First-principles data

Compound  Symmetry  Case  Theory  Remark  Quadrupole coupling eQVzz/h of ⁵⁵Mn [MHz]
tetragonal SrTiO3  I4/mcm  Mn on Ti's site, charge 0, spin 3/2, about C1 symmetry, nucleus: Mn with 6 O at 1.86 to 1.96 Å, part of the defect and with the most spin  r2SCAN on HSE06 geometries  not checked against measurements; some of the distortion may be the host's own; its structure isn't quite that of the measured centre  0.94
zinc-blende SiGe  F-43m  Mn on Si's site, an ordered alloy, charge -2, spin 5/2, about Td symmetry, nucleus: Mn with 4 Ge at 2.46 Å, part of the defect and with the most spin  r2SCAN on HSE06 geometries  not checked against measurements; a mean over unlike nuclei or directions  0.00
A-type lanthanum oxide  -  point defect Mn_La, charge +2, spin 1, about C3v symmetry, nucleus: Mn with 4 O at 1.68 to 1.73 Å, part of the defect and with the most spin  r2SCAN on HSE06 geometries  not checked against measurements  10.2
gallium nitride  -  Zn_Ga–Mn_Ga pair, charge 0, spin 3/2, about Cs symmetry, nucleus: Mn with 4 N at 1.81 to 1.94 Å, part of the defect and with the most spin  PBEsol on HSE06 geometries  not checked against measurements  66.2